Computed values

HSE06 on r2SCAN geometries run on amorphous oxide with a metal composition of In:Ga:Zn = 5:1:6, In atom (bonded to 6 O; to 5 O without the defect; 3.72 Å from the defect) at an O vacancy (charge +2; the missing O was bonded to 4 Zn; nearest metals Zn at 2.5 Å, Zn at 2.6 Å, Zn at 2.6 Å, Zn at 2.9 Å and Zn at 3.0 Å) (remark: such values missed their lab check, which had only other elements; a learned potential made the glass) finished: quadrupole coupling C_Q of ¹¹⁵In = 293 MHz
r2SCAN on r2SCAN+rVV10 geometries run on hydroxylated anatase TiO2(001), with 4.7 terminal OH per nm², C atom (bonded to H and 2 C; one of 3 alike) of intact adsorbed pyridine, coverage 0.78 per nm² (remark: the real surface's full reconstruction is left out) finished: Bader charge of C (ground state) = 0.21 e, Bader charge of C (with the core hole, counting its charge) = -1.24 e, adsorbate's gain of Bader electrons with the core hole (which overstates the charge transfer) = 0.12, range of the initial-state C 1s shifts over the like atoms (highest less lowest) = 0.34 eV